Calculations on an As vacancy near the interface of Al2O3 on cation-terminated In0.5Ga0.5As(001) (4.9 Å into the In0.5Ga0.5As from interface 1, the upper cation-terminated (001) face of In0.5Ga0.5As against Al2O3) with HISS (remark: one site in one model; one charge is only metastable; the defect moves or rebonds away from this site; includes a wider rearrangement of the stack; the same calculation in HSE06 missed its lab check) yield an E(-2/-3) − E_V, with E_V of In₀.₅Ga₀.₅As of 1.26 eV.